Computed values

With DFT-r2SCAN, we obtain for Au3K5Cs2 [Cmc21] a net magnetization of 0.00 μB/atom.